Simulation summary

amorphous InGaZnO4 of low density (5.24 g/cm³), O atom (bonded to 2 Ga and 1 Zn; 3.11 Å from the defect) at an O vacancy holding one H (charge -1; as H on metal; the missing O was bonded to 1 Ga and 2 Zn; nearest metals Zn at 1.3 Å, Zn at 1.6 Å, Ga at 1.7 Å, In at 3.1 Å and Zn at 3.5 Å) by LAK on r²SCAN geometries (remark: such values missed their lab check; a learned potential made the glass; metals trap two of the electrons, and in HSE06 such forms are almost never as stable as charge +1) → oxygen-17 quadrupolar coupling C_Q 3.42 MHz